Within scalar-relativistic r2SCAN, an isolated pair of neutral Rb and Mo atoms (lowest electronic state found, head-on collision, by centre-of-mass energy) (remark: not checked against measurements) is found to have a minimum interatomic separation R_min in a collision at 1000 eV of 0.646 Å and a minimum interatomic separation R_min in a collision at 3000 eV of 0.4632 Å.
Al_Ti in Ti₅Si₃(0001) (Si/Ti-terminated, site depth 3.8 Å) was studied in r2SCAN+rVV10 on rescaled rev-vdW-DF2 geometries (remark: the same calculation in rev-vdW-DF2 missed its lab check on pure metals; the slab may have a lower magnetic state; not fully relaxed), where its substitution energy of Al for Ti relative to bulk Al and bulk Ti equals 1.11 eV.
A full inhibitor layer of isopropanol (bound by iPrOH → C3H7O* + H*, opening a bond of the surface) on amorphous SiO₂ with 4.1 OH per 100 Å² of surface (1.45 nm² periodic slab, molecular surface concentration 1.4 nm⁻²) was studied in rev-vdW-DF2//r2SCAN+rVV10 (remark: r2SCAN+rVV10 missed its lab check on layers' densities and losses; one more molecule would fit; one patch of a glass that a learned potential made; sensitive to the site; the layer with a gap isn't in its best packing; the slab has a lower form; this layer may not form), where its reaction energy for returning the most weakly bound molecule to the layer equals -2.03 eV.
a free-standing (001) film of 4 cation layers cut from monoclinic (P21/c) ZrO2 (bare) was studied in one-shot HSE06 on r2SCAN+rVV10 orbitals and geometries (remark: not checked against measurements; the k-mesh can miss a band edge), where its average ionization potential of the two surfaces equals 8.10 eV, its mean of the top- and bottom-surface EAs equals 2.93 eV and its computed band-gap energy (counting any surface states) equals 5.17 eV.
gaseous TiOI (name: iodooxotitanium) was studied in PBE0-D3(BJ)//ωB97X-D3(BJ) (remark: not checked against measurements), where its first vertical ionization energy equals 8.46 eV, its adiabatic ionization potential equals 7.95 eV and its adiabatic EA equals 1.64 eV.
Within r2SCAN+rVV10//rev-vdW-DF2, CH₃CH₂CH₃ adsorbed on the Si-terminated TiSi(210) surface (b < c < a) (remark: the same calculation in rev-vdW-DF2 missed its lab check on binding energies) is found to have a free energy of adsorption with harmonic vibrational contributions at 200 °C and 10 Pa of 0.65 eV, a free energy of adsorption with harmonic vibrational contributions at 300 °C and 10 Pa of 0.87 eV and a free energy of adsorption with harmonic vibrational contributions at 400 °C and 10 Pa of 1.09 eV.
Within BEEF-vdW on rescaled rev-vdW-DF2 geometries, N absorbed interstitially just under the (110) surface of Mo (most stable subsurface site within 2.15 Å of the surface, 1.8 N per nm²) (remark: the same calculation in rev-vdW-DF2 missed its lab check on pure metals) is found to have a reaction energy ΔE for NH₃(g) → absorbed N + 3/2 H₂(g) (ΔE < 0 exothermic) of 0.98 eV and an E − E(N on surface) of 1.83 eV.
Within LAK on r2SCAN geometries, an O atom (bonded to 1 In and 2 Ga at 1.80 to 2.10 Å) in amorphous In-Ga-Zn oxide (In:Ga:Zn = 2:2:1) (defect-free, quenched sample 3) (remark: such values missed their lab check; a learned potential made the glass) is found to have a C_Q(¹⁷O) of 4.52 MHz.
Within r2SCAN-D4//ωB97X-D3(BJ), the electron-induced heterolysis GeCl₂(OH) → GeCl₂⁺ + OH⁻ in the gas phase (remark: not checked against measurements) is found to have a 0 K thermochemical threshold energy of 10.68 eV.
Within harmonic transition-state theory on rev-vdW-DF2, Ni(CH₂CHCH₂)₂* → Ni(CH₂CHCH₂)(CH₂CHCH)* + H* on Ni(111) (remark: this method missed its lab check on barriers; it probably has a faster way to split) is found to have a log₁₀ of the forward rate constant kf (s⁻¹) at 200 °C of 9.0, a log₁₀ of the forward rate constant kf (s⁻¹) at 300 °C of 9.7, a log₁₀ of the forward rate constant kf (s⁻¹) at 400 °C of 10.3, a common logarithm of the rate constant of the back reaction in s⁻¹ per site, at 300 °C and unit coverages of 4.5 and a log10 of the reactive sticking coefficient at 300 °C of 0.0.
Within LAK on r2SCAN geometries, an O vacancy holding one H (charge 0; as H on metal; the missing O was bonded to 3 Ga; nearest metals Ga at 1.9 Å, Ga at 1.9 Å, Ga at 2.5 Å, Ga at 3.3 Å and Ga at 3.3 Å) in amorphous In-Ga-Zn oxide (In:Ga:Zn = 1:3:2) (remark: not checked against measurements; a learned potential made the glass; this form is never the stable one in HSE06) is found to have a standard deviation σ of the entire In, Ga and H hyperfine pattern in ESR of 70.6 mT, an RMS field spread σB of the whole In, Ga and H EPR hyperfine pattern about its center of gravity (largest single-nucleus contribution excluded) of 6.0 mT and an unpaired-spin participation ratio relative to the cell size (about 170 atoms) of 0.041.
Within ωB97M-V/SMD//B3LYP-D4, the aqueous reaction H3PO4 + In(OH)2(OInF(OH)(H2O))(H2O) → P(O)(OH)2(OInF(OH)(H2O)) + In(OH)3(H2O) (solutes in molecular (undissociated) form, 1 M in pure water, implicit solvation only) (remark: checked against only a few measurements) is found to have a Gibbs free energy change for the reaction at 25 °C of -7.0 kJ/mol and a ΔE_elec of reaction of 5.0 kJ/mol.
Within rev-vdW-DF2, the reaction Ru(Me-amd)2(CO)2(g) + 4 HCOOH(g) → Ru(s) + 4 HCN(g) + 10 CO(g) + 11 H2(g) (Me-amd: N,N'-dimethylacetamidinate) (remark: this method missed its lab check, putting depositions too far uphill) is found to have a reaction energy (electronic) of 19.34 eV, a ΔG_rxn (200 °C, each gas at 1 bar) of 3.06 eV, a ΔG_rxn (300 °C, each gas at 1 bar) of 0.32 eV and a ΔG_rxn (400 °C, each gas at 1 bar) of -2.44 eV.
Ru(EtCp)2 adsorbed on bare Si0.5Ge0.5(100), with buckled dimers (p(2×2)) (coverage 0.82 per nm², intact) was studied in rev-vdW-DF2//r2SCAN+rVV10 (remark: the same calculation in r2SCAN+rVV10 missed its lab check; partly dissociated, with a bond stretched by over 18%; one random arrangement of the alloy), where its adsorption energy E_ads (negative = exothermic) equals -1.07 eV.
a T-phase (P42/nmc) Hf₀.₅Zr₀.₅O₂ (110) film with 6 layers of metal ions and vacuum on both sides (indexed using lattice parameters 3.6, 3.6 and 5.2 Å, Hf planes alternating with Zr planes, 1 O-to-NH exchange(s) per 26 Å² on each of the two surfaces) was studied in r2SCAN+rVV10 (remark: not checked against measurements), where its energy of the parent bulk crystal relative to the bulk monoclinic (P21/c) phase equals 94.9 meV per cation.
Within scalar-relativistic PBE0, a single gas-phase pair of neutral Ga and Lu atoms (lowest-energy state found, classical scattering from the repulsive branch, as a function of c.m. collision energy) (remark: not checked against measurements) is found to have a momentum-transport cross section for collisions at 100 eV of 4.47 Å², a momentum-transport cross section for collisions at 300 eV of 2.83 Å², a momentum-transport cross section for collisions at 1000 eV of 1.61 Å² and a momentum-transport cross section for collisions at 3000 eV of 0.905 Å².